DFT results

Compound  Symmetry  Functional  Result
Rb(HF)F·H2O  Cc  r2SCAN  calculated energy gap 6.51 eV
Na2HgSnS4  I-42m  a learned potential, harmonic, on a structure that the potential relaxed and DFT didn't  lowest zone-center optical phonon frequency (MLIP, imaginary shown as negative) 42 cm⁻¹; MLIP highest zone-center phonon frequency without the non-analytical correction 364 cm⁻¹; lowest vibrational wavenumber among modes that double the unit cell (machine-learned force field, negative when imaginary) 14 cm⁻¹; MLIP minimum phonon frequency ω_min (negative if imaginary, otherwise 0) 0 cm⁻¹; upper limit of the phonon spectrum predicted by an ML potential 383 cm⁻¹; MLIP-predicted mean phonon wavenumber 186 cm⁻¹